First-principles data

crystal; system; theory; remark; dissociation energy at 0 K [eV]
loss of O⁺ from gas-phase SeO2⁺ leaving neutral SeO; -; ωB97M-V//ωB97X-D3(BJ); not checked against measurements; 6.19
gas-phase dissociation IrMeCl3⁻ → IrCl3 + CH3⁻; -; ωB97M-V//ωB97X-D3(BJ); "not checked against measurements; a ground state's spin is unsure"; 5.67
GaHI⁺ → GaI⁺ + H (gas phase); -; ωB97M-V//ωB97X-D3(BJ); not checked against measurements; 2.92
H atom loss from gas-phase TaH4⁻ to give TaH3⁻; -; ωB97M-V//ωB97X-D3(BJ); not checked against measurements; 3.49
F atom loss from gas-phase WH2F3⁻ to give WH2F2⁻; -; ωB97M-V//ωB97X-D3(BJ); "not checked against measurements; a ground state's spin is unsure; spin-contaminated"; 6.00
gas-phase cleavage of Pd(PF3)3⁺ into Pd(PF3)2 and PF3 with charge retention on PF3; -; ωB97M-V//ωB97X-D3(BJ); not checked against measurements; 3.96
gas-phase dissociation Ta(NtBu)(NMe2)⁻ → Ta(NMe2) + NtBu⁻; -; ωB97M-V//ωB97X-D3(BJ); not checked against measurements; 6.16
gas-phase dissociation RhCp(C2H4)⁻ → RhCp⁻ + C2H4; -; ωB97M-V//ωB97X-D3(BJ); not checked against measurements; 2.20
loss of F⁺ from gas-phase InOF⁺ leaving neutral InO; -; ωB97M-V//ωB97X-D3(BJ); not checked against measurements; 11.62
gas-phase dissociation Re(O)Me⁺ → ReMe⁺ + O; -; ωB97M-V//ωB97X-D3(BJ); "not checked against measurements; includes a large, rough spin-orbit shift; a ground state's spin is unsure"; 5.18
the gas-phase dissociation GeF(dmamp)⁺ → GeF⁺ + dmamp; dmamp: 1-dimethylamino-2-methyl-2-propoxo; ωB97M-V//ωB97X-D3(BJ); not checked against measurements; 4.02
gas-phase dissociation Zn(tBu)⁺ → Zn + tBu⁺; -; ωB97M-V//ωB97X-D3(BJ); "not checked against measurements; unsure, as CCSD(T) disagrees"; 0.22